Simulation summary

crystal; symmetry; system; method; remark; result; measured
AgRu₃Si₂; #191; -; SevenNet-l3i5 (machine-learned potential); -; lowest optical phonon at the zone centre (negative if imaginary) -77.13 cm⁻¹; -
L12 MnZn₃; -; ferromagnetic (001) sheets with alternating magnetization; GGA-PBE; -; magnetic moment 0.00 μB per atom; -
HfNbCN; R3m; +1.5% uniaxial strain along [1-100]; r²SCAN; -; "lattice constant a 3.216 Å; lattice constant c 15.63 Å; density 10.68 g/cm³; mean distance to the nearest neighbour 2.240 Å; shortest distance from N to its first shell of neighbours 2.269 Å; longest distance from N to its first shell of neighbours 2.308 Å"; -
ordered Zr₀.₅Ti₀.₅O₂; #115; -; GGA-PBEsol; -; "lattice constant a 3.483 Å; lattice constant c 5.146 Å; density 5.403 g/cm³; mean distance to the nearest neighbour 1.986 Å; shortest distance from O to its first shell of neighbours 1.957 Å; longest distance from O to its first shell of neighbours 2.015 Å"; Zr0.5Ti0.5O2 (orthorhombic, Pbcn): density = 5.15 g/cm³ (theoretical density from unit cell)
NbBr₅; #87; -; PET-MAD-S 1.6 (machine-learned potential); doubtful: it includes the strain energy of another functional's geometry; formation energy -1.07 eV per atom; NbBr5 (phase not stated): formation enthalpy = -556.1 kJ/mol (298 K)
RuCo₃NiSi₁₀; #8; under an applied pressure of 12 GPa; LDA; -; density of states within about 0.4 eV of the Fermi level 0.322 states/eV per atom; -
ZrPbSi₃Ge₅; #1; -; MS2; doubtful: it includes the strain energy of another functional's geometry; formation energy 0.21 eV per atom; -
ordered Sn₀.₅Ge₀.₅S; #31; -; LDA; doubtful: the k-points may have missed a band edge, or a crossing of bands; electron effective mass 0.24 electron masses; -